Calculated properties

compound; symmetry; case; theory; surface energy σ [J m-2]
CuBiSF2; Cmcm; (110) face, 11.0 Å thick film; HSE06; 0.17
Mg3CuAl3Ge2; P-62m; (10-10) face, 17.4 Å thick film; r2SCAN+D3(BJ); 1.06